{"formula": "hydroxyl-terminated wurtzite ZnO(0001) with bridging OH at a surface density of 5.6 nm⁻²", "case": "surface Zn atom (bonded to H and 3 O; 1.1 Å below the adsorbate-free surface's top heavy atom) beside reacted SiH3(NiPr2) (split into C6H16NSi (on O) and H (on Zn)), coverage = 0.92/nm2", "xc": "r2SCAN ΔSCF on r2SCAN+rVV10 geometries", "remark": "its lab check passed, but had no case like this; the slab has an unscreened polarization field; the slab's own field lowers the top's lines by roughly 0.2 eV against the substrate's; its calibration, in a metal, may not carry over; other products may be lower", "binding energy Eb of the zinc 2p3/2 level with respect to the vacuum level of the surface without adsorbates (calibrated to one measured line) [eV]": 1024.06}